Computed values

Formula  Space group  Theory  Remark  Result  measured
RbVBr3  P63/mmc  HSE06  not the ground state  maximum spin magnetic moment on a single atom 2.599 μ_B  ordered moment 1.5 μB (hexagonal, for V, extrapolated to 0 K)
Mn$_{2}$As  No. 129  PET-OMat-S (machine-learned potential)  -  E$_{form}$ -0.19 eV/atom  -